Computed values

When a neutral Pb-on-Ga antisite (site 1 of 2) in Ga2PbBr6 (R3) (36-atom cell) is calculated with rVV10, the M$_{tot}$ per cell is 1 Bohr magnetons and the maximum local spin moment is 0.305 Bohr magnetons. When neutral interstitial Cu (Cu$_{\mathrm{i}}$) in Al$_{4}$InAs$_{4}$Sb (R3m) (calculated in a cell of 40 atoms) is calculated with LDA (remark: doubtful), the M$_{tot}$ per cell is 0.032 Bohr magnetons and the maximum local spin moment is 0.004 Bohr magnetons. When a K dopant on a Sr site (KSr) in Y$_{2}$SrO$_{4}$ (I4$_{1}$/amd) (site fraction 1/4) is calculated with PBEsol, the M$_{tot}$ per cell is 0.992 Bohr magnetons and the maximum local spin moment is 0.141 Bohr magnetons. When a neutral F vacancy (site 3 of 3) in ZnInF5 (C2/c) (28-atom cell) is calculated with r2SCAN, the M$_{tot}$ per cell is 1 Bohr magnetons and the maximum local spin moment is 0.172 Bohr magnetons. We ran PBEsol on a neutral Os self-interstitial (Os$_{\mathrm{i}}$) in OsNbSb (F$\bar{4}$3m) (calculated in a cell of 24 atoms) (remark: doubtful: the moment doesn't fit the electron count, so bands are partly filled on this k-mesh) and found that its M$_{tot}$ per cell is 1.778 Bohr magnetons and its maximum local spin moment is 0.188 Bohr magnetons. When an Al dopant on a Ga site (AlGa) (12-fold site) in Ga$_{5}$PtU (P4/mmm) (5% Al doping) is calculated with PBEsol (remark: not the ground state; doubtful), the M$_{tot}$ per cell is 3.737 Bohr magnetons. When a Sr dopant on a K site (SrK) in NiCuK$_{2}$F$_{6}$ (I4/mmm) (site fraction 1/6) is calculated with vdW-DF, the M$_{tot}$ per cell is 4 Bohr magnetons and the maximum local spin moment is 1.509 Bohr magnetons. When Te substituting for V in scheelite-type YVO4 (I41/a) (1 in 4) is calculated with WC, the M$_{tot}$ per cell is 1.001 Bohr magnetons and the maximum local spin moment is 0.184 Bohr magnetons. When Zn substituting for Al in MnFe2Al (I4/mmm) (1 in 8) is calculated with r2SCAN (remark: doubtful: the moment doesn't fit the electron count, so bands are partly filled on this k-mesh), the M$_{tot}$ per cell is 19.81 Bohr magnetons and the maximum local spin moment is 3.376 Bohr magnetons. We ran r²SCAN+D4 on Ag substituting for Zn in Mg2Cd2ZnS5 (Cm) (1 in 5) and found that its M$_{tot}$ per cell is 1 Bohr magnetons and its maximum local spin moment is 0.225 Bohr magnetons. We ran r2SCAN on a neutral Cl-on-Mn antisite in Tl2MnCl2Br4 (I4/mmm) (36-atom cell) and found that its M$_{tot}$ per cell is 10 Bohr magnetons and its maximum local spin moment is 3.170 Bohr magnetons. We ran r²SCAN+D3(BJ) on a neutral Mo vacancy (site 1 of 2) in BaMoO3 (R-3m) (30-atom cell) (remark: doubtful) and found that its M$_{tot}$ per cell is 3.999 Bohr magnetons. We ran PBEsol on a Mo dopant on a Mg site (MoMg) (site 2 of 2) in clinopyroxene MgGeO$_{3}$ (C2/c) (8.33% Mo doping) (remark: doubtful: the moment doesn't fit the electron count, so bands are partly filled on this k-mesh) and found that its M$_{tot}$ per cell is 3 Bohr magnetons and its maximum local spin moment is 1.833 Bohr magnetons. We ran LDA on a Sn dopant on an In site (SnIn) (site 1 of 8) in ordered InP$_{0.75}$Sb$_{0.25}$ (P1) (site fraction 1/16) (remark: doubtful) and found that its M$_{tot}$ per cell is 0.000 Bohr magnetons and its maximum local spin moment is 0.000 Bohr magnetons. When a F dopant on an O site (FO) (site 2 of 3) in Sn$_{5}$O$_{6}$ (P2$_{1}$/c) (site fraction 1/24) is calculated with LDA (remark: doubtful: the moment doesn't fit the electron count, so bands are partly filled on this k-mesh), the M$_{tot}$ per cell is 0.556 Bohr magnetons and the maximum local spin moment is 0.228 Bohr magnetons. When a Pt dopant on a Be site (PtBe) in BeO (P4$_{2}$/mnm) (3.12% Pt doping) is calculated with EV93, the M$_{tot}$ per cell is 1.997 Bohr magnetons and the maximum local spin moment is 1.262 Bohr magnetons. We ran r²SCAN+rVV10 on a neutral missing Cd atom (VCd) in RhCdF$_{6}$ (R$\bar{3}$) (calculated in a cell of 32 atoms) and found that its M$_{tot}$ per cell is 6 Bohr magnetons and its maximum local spin moment is 0.911 Bohr magnetons. When Ga substituting for Sb in AmSb (R-3m) (1 in 14) is calculated with PBEsol, the M$_{tot}$ per cell is 0.000 Bohr magnetons and the maximum local spin moment is 6.239 Bohr magnetons. We ran LMBJ on neutral interstitial H (H$_{\mathrm{i}}$) in SrTeO$_{4}$ (I4$_{1}$/a) (calculated in a cell of 24 atoms) and found that its M$_{tot}$ per cell is 1 Bohr magnetons and its maximum local spin moment is 0.242 Bohr magnetons. We ran LDA+U on a neutral missing Fe atom (VFe) in elpasolite-type FeLiK$_{2}$F$_{6}$ (calculated in a cell of 40 atoms) and found that its M$_{tot}$ per cell is 12 Bohr magnetons and its maximum local spin moment is 3.588 Bohr magnetons. We ran LDA on a neutral Cl vacancy (site 1 of 2) in Mn2Cl2BrI (Cm) (24-atom cell) (remark: doubtful: the moment doesn't fit the electron count, so bands are partly filled on this k-mesh) and found that its M$_{tot}$ per cell is 0.828 Bohr magnetons and its maximum local spin moment is 4.248 Bohr magnetons. We ran r2SCAN on a neutral N interstitial in VMnGaC (P-3m1) (32-atom cell) (remark: doubtful) and found that its M$_{tot}$ per cell is 19.25 Bohr magnetons. We ran PBEsol on V substituting for Ga in hexagonal InGaO3 (P63/mmc) (1 in 6) (remark: doubtful: the moment doesn't fit the electron count, so bands are partly filled on this k-mesh) and found that its M$_{tot}$ per cell is 1.873 Bohr magnetons and its maximum local spin moment is 1.306 Bohr magnetons. We ran r2SCAN on a Nb dopant on a Hf site (NbHf) (next to 4 Se and 2 Te) in ZrHf$_{3}$Se$_{5}$Te$_{3}$ (P1) (site fraction 1/6) (remark: doubtful) and found that its M$_{tot}$ per cell is 0.917 Bohr magnetons and its maximum local spin moment is 0.681 Bohr magnetons.